r2SCAN run on Mo2Sb3 (C2/m) finished: E_form = 0.02 eV/atom
HSE06+D3(BJ) run on V3S2 (I4/mmm) (remark: doubtful: it includes the strain energy of another functional's geometry) finished: E_form = -0.90 eV/atom